formula  space group  theory  density ρ [g/cm^3]  formation energy ΔEcp relative to the most competing phases [meV/atom]  cohesive energy per atom [eV/atom]  experiment
SnNa4S4  P-421c  DFT-PBE  2.55  -30  3.17  density = 2.64 g/cm³ (tetragonal)